Computed values

Within MEAM (force field), MnFe4Co3 in Pm (-0.5% uniaxial strain along [001]) is found to have a strain energy E_s of 0.021 meV atom⁻¹ and a uniaxial normal stress (compression negative) of 0.401 GPa.
Within SevenNet-0 (machine-learned potential), ZrNb7 in P2/m (-2.25% biaxial strain in the (100) plane) is found to have a volume of 18.5 A^3/atom.